DFT results

ordered MoS1.5Se0.5 (space group Pm, No. 6), sheet, 1 layer; r2SCAN+D3(BJ); mean electron mass: 0.46 electron masses
HfSnGeSiO8 (space group Imm2); PBEsol; mean electron mass: 0.30 electron masses
ilmenite-type calcium tin oxide; r²SCAN; mean electron mass: 0.38 electron masses
Al3GaSbAs3 (space group R3m); PBE; mean electron mass: 0.08 electron masses
AgInBr4 (space group P21/c, No. 14); r²SCAN; mean electron mass: 0.58 electron masses
Sc3InGa2N6 (space group C2/m, No. 12); r²SCAN (remark: doubtful); mean electron mass: 0.59 electron masses
Hf2ZrS4Te2 (space group C2/m), sheet, 1 layer; r²SCAN; mean electron mass: 0.45 electron masses
ordered In0.25Ga0.5Al0.25P (space group Amm2, No. 38); PBEsol; mean electron mass: 0.24 electron masses